AlGa3P4 (space group P-43m), substitutional S impurity at the P site, atomically ordered alloy, growth limit most favourable to defect formation, sulfur and phosphorus chemical potentials of -1.78 and -1.05 eV, respectively, measured from the elements by r²SCAN with HSE06 band edges (remark: not checked against measurements) => formation energy at the VBM for charge state +1 -0.62 eV, defect formation energy E^f for a mid-gap Fermi level 0.52 eV